When Tm2O2Se in P63/mmc is calculated with HSE06 hybrid DFT (remark: 4f levels left out), the theoretical minimum direct band gap is 3.00 eV. We ran HSE06 hybrid DFT on monoclinic ScAl$_{2}$SbTe$_{6}$ in #6 and found that its theoretical minimum direct band gap is 1.22 eV. When orthorhombic Na$_{2}$PdH$_{3}$ in #71 is calculated with r2SCANh, the theoretical minimum direct band gap is 1.16 eV and the ρ is 2.98 g cm⁻³. We ran HSE06 hybrid DFT on Sr7La2O10 in R-3m and found that its theoretical minimum direct band gap is 4.98 eV. We ran HSEsol on tetragonal AgBeSiP$_{5}$ in #82 and found that its theoretical minimum direct band gap is 0.72 eV and its ρ is 3.58 g cm⁻³. When tetragonal BiBeI$_{4}$ in #89 is calculated with HSE06 hybrid DFT, the theoretical minimum direct band gap is 1.33 eV and the theoretical band gap including spin-orbit coupling is 0.84 eV. When cubic RhAsTe in #198 is calculated with HSE06 hybrid DFT, the theoretical minimum direct band gap is 1.38 eV. We ran HSE06 hybrid DFT on monoclinic Li$_{2}$CoAlS$_{4}$ in #13 and found that its theoretical minimum direct band gap is 2.40 eV.